* cubic Nb₂TaTi (Fm3̄m, cubic): LDA volume 16.7 Å³/atom
* CaAgO2 (P4/mmm): LDA density of states within about 0.2 eV of the Fermi level 0.147 states/eV per atom
* orthorhombic AlLu₂Si₂ (Immm, orthorhombic): HSE06 computed band gap 0.00 eV
* MgAu2GeS2Se2 (C2): r²SCAN+D3(BJ) hole mass (harmonic mean over directions) 0.410 m_e
* rhombohedral Cu₃AsSe₃S (R3m, rhombohedral), at 4 GPa: r2SCAN (remark: doubtful) lowest optical phonon at the zone centre (negative if imaginary) 59.02 cm⁻¹
* TiV2SiC4 (P3m1): r2SCAN density 4.074 g/cm³, mean distance to the nearest neighbour 1.930 Å, lattice constant a 3.168 Å, lattice constant c 10.59 Å, mean distance from the Ti site to its 4 nearest neighbours 2.015 Å
* WMoO6 (R3m), at 4 GPa: HSE06 (remark: doubtful: two programs disagree under PBEsol) computed smallest direct gap 3.368 eV
* tetragonal Mo₂NbTa₃ (P4/mmm, tetragonal): r2SCAN volume 17.1 Å³/atom
* rhombohedral AgAuPdLa (R3m, rhombohedral): r²SCAN+SOC formation energy -0.62 eV/atom
* tetragonal SrCd₄O₅ (I4/m, tetragonal): AM05 volume 13.8 Å³/atom
* Ba2Rh (P-3m1): HSE06 formation energy -0.24 eV/atom
* GeC (R3m): GFN1-xTB (tight binding) volume 12.4 Å³/atom